Crystal & Symmetry & Method & Result \\
\hline
hafnium iron germanide Hf₂Fe₃Ge & R-3m & DFT (r2SCAN) & nearest-neighbour spacing d(Fe–Fe) 2.48 Å; first-neighbor distance r(Fe–Ge) 2.51 Å; first-neighbor distance r(Hf–Fe) 2.90 Å \\
bismuth tin telluride Bi₂Sn₃Te₆ & R3m & r2SCAN+rVV10 & first-neighbor distance r(Sn–Te) 2.97 Å; first-neighbor distance r(Bi–Te) 3.07 Å \\
rubidium silver chromium chloride Rb₂AgCrCl₆ & Fm-3m & r2SCAN+U+rVV10 & first-neighbor distance r(Cr–Cl) 2.36 Å; first-neighbor distance r(Ag–Cl) 2.65 Å; first-neighbor distance r(Rb–Cl) 3.55 Å \\
yttrium sulfide Y₃S₄ & I4/mmm & DFT (r2SCAN) & first-neighbor distance r(Y–S) 2.73 Å \\